Ti4MoBC4 in I4/m was studied in r²SCAN, where its volume equals 10.3 Å³/atom.

Ti2FeIrSb2 in I-42d was studied in r²SCAN (remark: 52% if the elements aren't told apart), where its percentage area of the main crystallographic form in the equilibrium habit equals 32.3 %.

Within r²SCAN, the (101) tetragonal AlInMgTe4 surface in I-4, No. 82 (remark: may be polar) is found to have a γ_surf of 0.41 J m-2.

alpha-strontium metasilicate was studied in r²SCAN, where its hole polaron level depth (ε_pol − E_VBM) equals 2.38 eV and its EST(h⁺) equals 0.90 eV.

Within r²SCAN, cubic Pr4Rh7Sb6 in Im-3m, No. 229 is found to have an incompressibility of 119 GPa.

famatinite Cu3S4Sb in I-42m, No. 121 was studied in GGA-PBEsol, where its mass per unit volume equals 4.83 g cm⁻³, its energy above the convex hull of competing phases equals 22 meV/atom and its total density of states (TDOS) at EF equals 0.25 per eV per atom. In the lab, it shows a density of 4.58 g/cm³ (famatinite).

tetragonal ordered BaZn2Sn1.5Si0.5 in P4mm, No. 99 was studied in r²SCAN, where its net magnetic moment μ equals 0.00 μB per atom.

the (10-17) rhombohedral C3Nb2Ta2 surface in R-3m, No. 166 was studied in r²SCAN, where its WF equals 3.90 eV.

the (100) monoclinic ordered BeSnAs0.5P1.5 surface in C2, No. 5 was studied in r2SCAN+rVV10, where its γ_surf equals 1.14 J m-2.

Within r2SCAN+U+rVV10, rhombohedral GeO3Zr in R-3, No. 148 is found to have a formation energy of -2.61 eV atom⁻¹.

orthorhombic Ge5Y3 was studied in r²SCAN, where its calculated Eg equals 0.00 eV.

tetragonal Ag32Se32SiZr7 in I-42m, No. 121 was studied in HSEsol, where its calculated Eg equals 1.56 eV.

orthorhombic MgS3Zn2 in Cmc21, No. 36 was studied in DD-RSH-CAM with spin-orbit coupling, where its calculated Eg equals 4.64 eV.

Within r²SCAN, tetragonal Hf4N4Zr in I4/m, No. 87 is found to have a G of 128 GPa and a Young's modulus (Y) of 326 GPa.

hexagonal BABF (BaAl(BO3)F2) in P-62c, No. 190 was studied in G₀W₀@r2SCAN, where its calculated Eg,dir − Eg (G0W0, no excitonic effects) equals 0.07 eV.

Interstitial B in Zr6In2N in Fm-3m was studied in r²SCAN, where its Eb of one added B atom equals 1.91 eV, its volume change on inserting one B atom equals 10.4 Å^3 and its Δμ_tot of the cell upon incorporation of a single B atom equals -7.96 μ_B.